Simulation summary

* La4O30Si4Ti9 (C2/m, #12): r²SCAN+U mean atomic volume 12 Å^3/atom